DFT results

We ran PBEsol+D3(BJ) on rhombohedral Cu₃TeO₃F₃ (space group R3) (remark: doubtful: it includes the strain energy of another functional's geometry) and found that its ΔE_f is -1.03 eV per atom.

When Mg4ZnS5 (space group R-3m) is calculated with r2SCAN, the ΔE_f is -1.47 eV per atom.

When trigonal TiSnPtS₆ (space group P3m1) (+0.8% biaxial strain in the (0001) plane) is calculated with r²SCAN+rVV10, the length of lattice vector a is 3.575 Å, the c-axis lattice parameter is 16.83 Å, the ρ_calc is 4.939 g cm⁻³, the average distance from each atom to its closest neighbor is 2.468 Å, the distance from sulfur to the closest atom in its first coordination shell is 2.395 Å and the longest S–X distance (X = first-shell neighbor) is 2.549 Å.

We ran PBEsol on Y3Sc3Zn2N2 (space group R-3m) and found that its mean density of states in a window of roughly ±0.4 eV centred on E_F is 0.772 states/eV per atom.

When AgAlClBr3 (space group P1) is calculated with SCAN+rVV10, the average electron effective mass is 0.40 m₀.

When tetragonal Sr₄Hf₃RuO₁₂ (space group P4/mmm) (on the lattice of Ba4Hf3RuO12) is calculated with PBEsol+DMFT, the largest paramagnetic-state d-shell local moment at long times is 1.575 μB and the max. d-shell μ_inst is 1.998 μB.

When NdBr3 (space group Cmcm) is calculated with HSE06+D3(BJ), the highest spin magnetic moment among all atomic sites is 2.849 μB.

We ran LDA on monoclinic ScSbSe₃ (space group Cc) (remark: doubtful: it includes the strain energy of another functional's geometry) and found that its ΔE_f is -0.88 eV per atom.